DFT results

Crystal & Symmetry & Case & Theory & Result \\
\hline
NiCoIrSi$_6$ & I4mm, tetragonal & at 12 GPa & LDA & density of states within about 0.2 eV of the Fermi energy 0.261 states/eV per atom \\
CaRb$_2$H$_2$Cl$_2$ & P4/mmm, tetragonal & - & WC & m$_e$* 0.87 m_0 \\